DFT results

Q: What does harmonic transition-state theory on rev-vdW-DF2 give for CH3CH(CH3)OH* decomposition to CH3CH(CH3)O* + H* on the Si termination of C49-TiSi2(021) in the a < c < b cell setting (remark: this method missed its lab check on barriers)?
A: The log10(kf/s⁻¹) at 200 °C is 10.0, the log10(kf/s⁻¹) at 300 °C is 10.4, the log10(kf/s⁻¹) at 400 °C is 10.7, the base-10 logarithm of the per-site reverse rate constant in s⁻¹ at 300 °C and unit coverages is -2.4 and the log10 of the reaction probability per gas-surface collision at 300 °C is -0.9.

Q: What does harmonic transition-state theory on rev-vdW-DF2 give for the reaction Al(CH3)3Cl* + MoCl4* → Al(CH3)2Cl* + Mo(CH3)Cl4* on Mo(321) (remark: this method missed its lab check on barriers; the barrier may be far too high, as the path may not begin at the reactant's lowest pose; only an estimate, as no saddle converged; further bonds break past the saddle)?
A: The log10 of the forward rate coefficient in s⁻¹ per surface site at 200 °C, for unit coverages of the reactants is -1.1, the log10 of the forward rate coefficient in s⁻¹ per surface site at 300 °C, for unit coverages of the reactants is 1.3, the log10 of the forward rate coefficient in s⁻¹ per surface site at 400 °C, for unit coverages of the reactants is 3.0 and the base-10 logarithm of the per-site reverse rate constant in s⁻¹ at 300 °C and unit coverages is -0.2.